First-principles data

HSE06 run on α-beryllia, Ga dopant on a Be site (Ga_{Be}), charge -1 finished: on-site IFC of Ga (softest axis) = 12.3 eV/Å², intermediate principal value of the onsite force-constant tensor Φii of the gallium atom = 12.3 eV/Å², on-site force constant of Ga along the stiffest direction = 14.7 eV/Å²